Calculated properties

[rev-vdW-DF2] atomic hydrogen occupying a subsurface interstice of nickel/silicon-terminated NiSi(010), axes b < a < c, the most weakly bound atom of an adsorbed layer of 10.4 H atoms/nm² (6 per cell), with the others left on the surface, most stable site up to 2.15 Å deep: signed vertical distance of H above the clean slab's top atoms = -1.72 Å, shortest d(H–Ni) = 1.63 Å, shortest d(H–Si) = 2.04 Å, distance from H to its nearest H neighbor in the adlayer = 3.82 Å, atoms-in-molecules (AIM) charge of hydrogen = -0.16 e
[rev-vdW-DF2] saddle point for H migration into the Sc-terminated (010) surface of ScSi, axes c < a < b, the most weakly bound atom of an adsorbed layer of 10.3 H atoms/nm² (6 per cell), with the others left on the surface, between its most stable site up to 2.15 Å deep and that 2.15 to 4.3 Å deep: signed vertical distance of H above the clean slab's top atoms = -2.41 Å, shortest d(H–Si) = 1.68 Å, shortest d(H–Sc) = 1.93 Å, distance from H to its nearest H neighbor in the adlayer = 3.97 Å, atoms-in-molecules (AIM) charge of hydrogen = -0.72 e